Simulation summary

Crystal, Space group, Case, Functional, Remark, Result, experiment
GaScCu₂O₄, P3̄m1, "neutral vacancy on the gallium sublattice, 32 atoms per supercell", r2SCAN0, -, calculated maximum gap around the Fermi energy 1.762 eV; calculated HOMO-LUMO energy gap ΔEHL 0.000 eV; total spin moment ms of the cell 3 μ_B; maximum spin magnetic moment on a single atom 0.315 μ_B, -
Zn₂CdMgO₄, P3m1, -, DFT (PBE), doubtful, static k value 10.4, -
AlGaNAs(112̄0), P3m1, 7.1 Å thick, PET-OMat-S (machine-learned potential), -, surface energy per unit area -0.03 J/m^2, -
InNaF₄, R3̄m, "cadmium on the indium site, 1-in-4 replacement", HSE06@PBE, -, calculated maximum gap around the Fermi energy 5.163 eV; calculated HOMO-LUMO energy gap ΔEHL 1.004 eV; total spin moment ms of the cell 1 μ_B; maximum spin magnetic moment on a single atom 0.174 μ_B, -
Sc6In2CN, Fm-3m, -, DFT (PBE), -, average volume per atom 18.4 Å³/atom, -
CsRbCaZnBr6, F-43m, -, PBE+D3, -, average volume per atom 33.4 Å³/atom, -
ZnMgCl₄, C2/m, "two-dimensional crystal, N = 2 layers", PBEsol+D3, -, conduction-band effective mass 0.90 m0, -
GaAlN2, Cm, -, PET-OMAD-S (machine-learned potential), -, average volume per atom 10.9 Å³/atom, -
zinc-blende AlP, F4̄3m, -, RPBE, -, calculated band gap Eg 1.73 eV, "band gap = 2.45 eV (zincblende, 298 K, indirect)"
β-SrSi2, I41/amd, "K substituting for Sr, 1 in 10", PET-MAD-S 1.6 (machine-learned potential), -, substitution energy 1.60 eV, -
Mn3Ir, P63/mmc, "(0001) surface, 6.0 Å film", DFT-LDA, doubtful, density of electronic states g(E) within roughly 0.2 eV on either side of the Fermi level 1.664 states/eV per atom, -
Al₂NP, P3m1, "neutral antisite nitrogen on the phosphorus sublattice, 36 atoms per supercell", B3LYP, -, calculated maximum gap around the Fermi energy 1.026 eV; calculated HOMO-LUMO energy gap ΔEHL 1.026 eV, -
Hf₂GeSiTe₂, P4̄m2, "neutral oxygen interstitial, 24-atom cell, μi = μi(pure element)", MACE-MPA-0 (machine-learned potential), -, defect formation energy -2.58 eV, -
AuZnGe₂(100), Pmn2₁, 4.0 Å thick, DFT (PBE), -, density of electronic states g(E) within roughly 0.2 eV on either side of the Fermi level 0.480 states/eV per atom, -
AlScYLaO₆, R3, -, DFT (PBE), doubtful, conduction-band effective mass 1.92 m0, -
ZrHfC₂, R3̄m, -, DFT (PBEsol), -, ΔEf -0.98 eV/atom, -